{"compound": "Ge2SSeTe2", "space_group": "P3m1", "system": "on the lattice of Sn2SSeTe2", "method": "rVV10+SOC", "calculated band-gap energy [eV]": 0.0}
{"compound": "Ga6PAs2Sb3", "space_group": "#156", "method": "HISS+SOC", "remark": "doubtful: so small a gap may close between the k-points", "calculated band-gap energy [eV]": 0.1}
{"compound": "GaAuTi", "space_group": "#216", "method": "HSE06 hybrid DFT", "calculated band-gap energy [eV]": 1.0}
{"compound": "Pt3Cu", "space_group": "#47", "method": "DFT (PBEsol)", "calculated band-gap energy [eV]": 0.0}
{"compound": "thortveitite-type V2Cd2O7", "method": "GW (G₀W₀@PBEsol)", "calculated band-gap energy [eV]": 4.3}
{"compound": "HfGeO4", "space_group": "I41/a", "method": "r2SCAN meta-GGA", "calculated band-gap energy [eV]": 5.0}
{"compound": "Pd2B", "space_group": "#58", "system": "+2% uniaxial strain along [001], other dimensions held", "method": "HSEsol", "calculated band-gap energy [eV]": 0.0}
{"compound": "zinc-blende MgSe", "system": "+3% biaxial strain in the (110) plane", "expt.": "unstrained MgSe (zincblende, F-43m): band gap 4.0 eV", "method": "DD-r2SCANH", "calculated band-gap energy [eV]": 4.1}
{"compound": "Ga6ZnCa", "space_group": "#123", "method": "HSE06 hybrid DFT", "calculated band-gap energy [eV]": 0.0}
{"compound": "AlGaInP3", "space_group": "#156", "method": "HSE06 hybrid DFT", "calculated band-gap energy [eV]": 2.0}
{"compound": "AgZr2Au3", "space_group": "P4/mmm", "method": "r2SCAN meta-GGA", "calculated band-gap energy [eV]": 0.0}
{"compound": "tetrataenite (FeNi)", "system": "-3% uniaxial strain along [100]", "method": "PBEsol+DMFT", "calculated band-gap energy [eV]": 0.0}